Calculated properties

[DFT-r2SCAN] H at the Σ9 (221)[1-10] symmetric tilt grain boundary in fcc Cu, interstitial, 2.61 solute atoms per nm²: d_min(H-Cu) = 1.77 Å, Bader partial charge on the H solute = -0.27 e, grain boundary expansion relative to the clean boundary, measured along the boundary normal = 0.04 Å